Calculated properties

Ta₅Sc (Cmmm); HSE; DOS within ~0.2 eV of E_F: 1.072 states/eV per atom
Sn₃InBa₂ (Cm); GGA-PBEsol; DOS within ~0.2 eV of E_F: 0.542 states/eV per atom; Voigt–Reuss–Hill shear modulus: 15.50 GPa; E_VRH: 40.57 GPa; polarization-averaged intraband plasma energy: 2.887 eV; direction-averaged ρλ: 27.15 10⁻¹⁶ Ω m²; VRH Poisson's ratio: 0.308
B2 FeSi; N12-SX (remark: doubtful); DOS within ~0.2 eV of E_F: 0.040 states/eV per atom
Zn₂PS₄ (I4̄2m), with the lattice vectors of Cu₂PS₄; r²SCAN; DOS within ~0.2 eV of E_F: 0.462 states/eV per atom
InCo₂Ti (Fm3̄m); r²SCAN (remark: doubtful); DOS within ~0.2 eV of E_F: 0.497 states/eV per atom; Fermi-surface average of v_F: 3.485 10⁵ m/s; spin polarization near the Fermi level: 15.69 %; maximum spin magnetic moment on a single atom: 1.006 μB
InCuPdTi (F4̄3m); LAK; DOS within ~0.2 eV of E_F: 0.498 states/eV per atom; Fermi-surface average of v_F: 3.497 10⁵ m/s
GaRhRuGe (F4̄3m); HSE12s; DOS within ~0.2 eV of E_F: 0.133 states/eV per atom
Sn₂Si₃C₃ (Pm), (100) plane strained biaxially by -0.5%; GGA-PBEsol; DOS within ~0.2 eV of E_F: 0.193 states/eV per atom; strain energy per atom: 0.491 meV per atom; avg. in-plane stress (+ = tension): -1.033 GPa
ZrScN (P6̄m2); r²SCAN; DOS within ~0.2 eV of E_F: 0.330 states/eV per atom
PdMg5 (P-62m); GGA-PBEsol; DOS within ~0.2 eV of E_F: 0.372 states/eV per atom; polarization-averaged intraband plasma energy: 6.683 eV; bare in-plane plasma frequency ω_p,ab: 6.658 eV; c-axis Drude plasma frequency: 6.734 eV; direction-averaged ρλ: 10.52 10⁻¹⁶ Ω m²; basal-plane resistivity scaling figure of merit (ρ_0λ): 10.45 10⁻¹⁶ Ω m²
ZrScSi₂Sb₂ (P4mm); GGA-PBEsol; DOS within ~0.2 eV of E_F: 0.453 states/eV per atom; Voigt–Reuss–Hill shear modulus: 76.81 GPa; E_VRH: 183.4 GPa; elastic constant C11: 180.8 GPa; elastic constant C12: 62.40 GPa; elastic constant C13: 58.59 GPa
Al₂Ga₂N₃Sb (Cmm2); GGA-PBEsol; DOS within ~0.2 eV of E_F: 0.334 states/eV per atom; Voigt–Reuss–Hill shear modulus: 41.01 GPa; E_VRH: 110.6 GPa; VRH Poisson's ratio: 0.348; longitudinal sound velocity v_l (polycrystalline): 5.872 km/s; transverse wave speed c_T in a polycrystalline solid: 2.833 km/s
Au₂LaSi₂ (I4/mmm); SOGGA; DOS within ~0.2 eV of E_F: 0.377 states/eV per atom
NiPd5GeSi2 (Amm2); HSE; DOS within ~0.2 eV of E_F: 0.164 states/eV per atom
GaCuNiSr (R3m); r²SCAN-L; DOS within ~0.2 eV of E_F: 0.538 states/eV per atom; Fermi-surface average of v_F: 5.550 10⁵ m/s
SnAu₄Y (P6/mmm); HSEsol (remark: doubtful: the k-mesh, or the interpolation on it, may be too coarse); DOS within ~0.2 eV of E_F: 0.329 states/eV per atom
VZrC (P2₁/m); GGA-PBEsol; DOS within ~0.2 eV of E_F: 0.831 states/eV per atom; polarization-averaged intraband plasma energy: 3.222 eV; direction-averaged ρλ: 12.41 10⁻¹⁶ Ω m²
Nb4GaC2P (P-6m2); HSE; DOS within ~0.2 eV of E_F: 0.317 states/eV per atom
NbWSiN (Pmm2); AM05; DOS within ~0.2 eV of E_F: 0.389 states/eV per atom; Fermi-surface average of v_F: 4.692 10⁵ m/s
NbWSi (Pmmn); HISS+SOC; DOS within ~0.2 eV of E_F: 0.342 states/eV per atom
ordered Hf₀.₅Zr₀.₅B₂ (Immm); optB86b-vdW; DOS within ~0.2 eV of E_F: 0.104 states/eV per atom
Nb₃Ta₂TiC₃ (R3); r²SCAN; DOS within ~0.2 eV of E_F: 0.528 states/eV per atom
Cu₃Hf (Pm3̄m); HSE; DOS within ~0.2 eV of E_F: 0.735 states/eV per atom; Fermi-surface average of v_F: 4.429 10⁵ m/s
Zr6CuP2 (P-62m); HSE; DOS within ~0.2 eV of E_F: 0.673 states/eV per atom
Tl₂AsBi (I4̄2d); r²SCAN+SOC; DOS within ~0.2 eV of E_F: 0.137 states/eV per atom
AlTiC₂ (P6̄m2); optB88-vdW; DOS within ~0.2 eV of E_F: 0.604 states/eV per atom; Fermi-surface average of v_F: 3.442 10⁵ m/s
AlPdO₂ (P6₃/mmc); MS2; DOS within ~0.2 eV of E_F: 0.103 states/eV per atom
InY (Pm3̄m), with the lattice vectors of YAg; GGA-PBEsol; DOS within ~0.2 eV of E_F: 0.386 states/eV per atom; Fermi-surface average of v_F: 3.631 10⁵ m/s; polarization-averaged intraband plasma energy: 3.130 eV; direction-averaged ρλ: 29.70 10⁻¹⁶ Ω m²
Rh2In3 (P-3m1), -2.4% uniaxial strain along [0001], other dimensions held; SCAN+rVV10; DOS within ~0.2 eV of E_F: 0.611 states/eV per atom; strain energy per atom: 11.96 meV per atom; uniaxial tensile stress (negative in compression): -7.503 GPa
CuPd₂Fe (P4/mmm); r²SCAN+SOC; DOS within ~0.2 eV of E_F: 0.587 states/eV per atom; maximum spin magnetic moment on a single atom: 3.313 μB; maximum absolute site-resolved orbital moment m_orb: 0.055 μB
In₃CuSc₃Si₂ (P6̄2m); LDA; DOS within ~0.2 eV of E_F: 0.594 states/eV per atom
Ti₃S₂Se₄ (P3m1); BEEF-vdW; DOS within ~0.2 eV of E_F: 0.290 states/eV per atom